{"compound": "Na3VOS3", "space_group": "Cmc2_1", "system": "gap: G0W0", "method": "the Bethe-Salpeter equation (on r2SCAN's bands)", "Eb^BSE (lowest singlet exciton) [eV]": 1.498, "exciton singlet–triplet splitting [meV]": 352.8}